DFT results

| Compound | Symmetry | Theory | Remark | Result |
|---|---|---|---|---|
| CuRu4Zr5 | P4/mmm | DFT-r2SCAN | - | states at the Fermi level per eV per atom of its element (Zr 4d) 0.47; states at the Fermi level per eV per atom of its element (Ru 4d) 0.20; states at the Fermi level per eV per atom of its element (Cu 3d) 0.17 |
| melilite-type BeCa2O7Si2 | - | DFT-HSE06 | - | computed least direct gap 7.16 eV; computed band gap with spin-orbit coupling 6.89 eV |
| Cl5Hg2Na | P1 | r2SCAN+rVV10 | - | hole mass (along b) 0.52 m_e; hole mass (at 6° from [1−11]) 7.7 m_e |
| Ga2NTa3 | P4132 | DFT-r2SCAN | - | shear modulus 113 GPa; Young's modulus 291 GPa; Poisson ratio 0.29; density 13.6 g/cm³; hydrostatic bulk modulus 228 GPa; universal anisotropy index 0.06 |
| Cr2Rb3ScSe6 | C2/m | r2SCAN+rVV10 | - | volume 25.3 Å³/atom |
| Hf3FeIr2 | Cmmm | DFT-r2SCAN | - | nearest neighbours (Hf–Fe) 2.77 Å; nearest neighbours (Hf–Ir) 2.79 Å |
| BiCdISe2 | C2/m | r2SCAN+rVV10 | - | energy above hull 3 meV/atom; cohesive energy 2.73 eV/atom; density 6.91 g/cm³; formation energy with spin-orbit coupling -0.529 eV/atom |
| Ho2S3 | Pnma | DFT-r2SCAN | - | nearest neighbours (Ho–S) 2.72 Å |
| Fe9TaW2 | R-3m | DFT-r2SCAN | - | electrons per atom (filled shells, Ta 5d) 4.0; band centre from the Fermi level (filled shells, Ta 5d) -2.73 eV; electrons per atom (filled shells, W 5d) 5.1; band centre from the Fermi level (filled shells, W 5d) -2.71 eV; electrons per atom (filled shells, Fe 3d) 6.8; band centre from the Fermi level (filled shells, Fe 3d) -2.74 eV |
| La4CoO8 | C2/c | r2SCAN+U | - | elastic constant (C46) -0.2 GPa |
| Cr2O5Ti | Cmcm | GW (G0W0 from r2SCAN) | - | computed least direct gap 2.55 eV; computed band gap with spin-orbit coupling 2.52 eV; distance between the two spins' valence tops 2.53 eV; distance between the two spins' conduction bottoms 0.03 eV; quasiparticle weight at valence top 0.71; quasiparticle weight at conduction bottom 0.70 |
| Cs3GdSb2O6 | P-3m1 | DFT-r2SCAN | - | effective density of valence states at 300 K 1.4e+19 per cm³; distance to the next valence band of its spin 0.79 eV; distance to the valence top of the other spin 0.19 eV |
| B4CrTi | Immm | DFT-r2SCAN | metallic, and in good metals electrons carry most of the heat | bulk over shear modulus 1.08; longitudinal sound speed 10.6 km/s; transverse sound speed 6.82 km/s; mean sound speed 7.49 km/s; Debye temperature 1108 K; minimum lattice thermal conductivity 3.3 W/(m K) |
| Cr2Rb2Se6Sn | C2/m | r2SCAN+rVV10 | - | quadrupole coupling size (Cr) 1.28 MHz; highest NQR line (Cr) 0.721 MHz; field gradient Vzz (Sn) -1.83 ×10²¹ V/m²; field gradient's asymmetry (Sn) 0.34 |
| AgAl2Au2 | P4/mbm | DFT-r2SCAN | - | width of hyperbolic range 0.00 eV; mean interband ε2 from 800 to 2500 nm 48 |
| Cl9InK3V2 | P-3m1 | r2SCAN+U+rVV10 | - | computed least direct gap 0.12 eV |